DFT results

[r²SCAN+rVV10 on rescaled rev-vdW-DF2 geometries] fluorine in-diffusion at Cu(111), F coverage 2.0 atoms/nm², from the most stable surface site to the most stable subsurface site up to 2.15 Å deep (remark: not checked against measurements): overall ΔE‡ (no ZPE correction) = 2.94 eV
[transition-state theory on rev-vdW-DF2//r²SCAN+rVV10] amorphous Si3N4 with 4.3 NH2 and 4.3 NH per 100 Å² of surface, HfCl4 adsorbed on a full inhibitor layer of hexafluoroacetylacetone (enol) (bound by Hhfac + NH2* → C5HO2F6* + NH3; 1.7 per nm²), less one molecule per cell,, A = 1.16 nm², P = 10 Pa (remark: not checked against measurements; one patch of a glass that a learned potential made; the slab has a lower form; with estimated vibrations): lg θeq for molecular adsorption at 250 °C, with no reactions considered = 0.0
[HSE06 on r²SCAN+rVV10 geometries] m-ZrO2 (001) slab in vacuum (P21/c, 6 cation layers), 3 H2O adsorbed on each surface per 27 Å² cell (remark: not checked against measurements): energy with respect to the bulk monoclinic (P21/c) phase and isolated H2O at 0 K = -69.5 meV per cation
[DD-PBE0 on HSE06 geometries] monoclinic hafnium oxide [P21/c, No. 14], Sn replacing Hf, charge +1, spin 1/2, about C1 symmetry, nucleus: O with 1 Sn at 2.16 Å and 2 Hf at 2.17 to 2.24 Å, with the most spin: isotropic ¹⁷O HFCC = -43.8 MHz, ¹⁷O anisotropic hfi parameter (A∥ − a)/2 = -115 MHz, e²qQ/h for ¹⁷O = -12.5 MHz, spin-up minus spin-down electron count in the atom's Voronoi cell = 0.768 electrons
[optB88-vdW//rev-vdW-DF2] the reaction CCHCHC(O)CHC* → CCHC(O)CHCC* + H* on Mo(110) (remark: the same calculation in rev-vdW-DF2 missed its lab check): activation energy from the adsorbed reactant = 0.93 eV
[LAK on r²SCAN geometries] low-density amorphous InGaZnO4 (5.24 g/cm³), O atom (bonded to 1 In and 2 Zn at 1.90 to 1.99 Å), non-defective cell, melt-quench realization 4 (remark: such values missed their lab check; a learned potential made the glass): electric quadrupole coupling constant C_Q of the O-17 nucleus = 4.59 MHz
[transition-state theory on r²SCAN+rVV10] bare ruthenium(0001), methoxo(methyl)bis(methylcyclopentadienyl)hafnium adsorbed on a full inhibitor layer of acetic acid (bound by AcOH → C2H3O2* + ½ H2; 7.6 per nm²), less one molecule per cell,, A = 1.57 nm², P = 10 Pa (remark: not checked against measurements; with estimated vibrations): lg θeq for molecular adsorption at 250 °C, with no reactions considered = -9.8
[RPBE] a 6-atom Al cluster on Ti(0001), lowest form found, unreacted with the surface (remark: the same calculation in r2SCAN+rVV10 missed its lab check; a larger cell may hold a lower, longer shape; rests on an intact structure that is metastable against reacting with the surface; the slab's magnetism may be an artefact): cluster binding energy per atom vs. separated adatoms on the surface (positive = bound) = 0.30 eV, E_detach (one atom to an isolated adatom) = 0.50 eV, ΔE per atom relative to bulk metal = -0.40 eV, binding energy per atom relative to free atoms (positive = bound) = 3.55 eV, dissociation energy into adsorbed 4-atom and 2-atom clusters = 0.77 eV, dissociation energy into adsorbed 3-atom and 3-atom clusters = 0.72 eV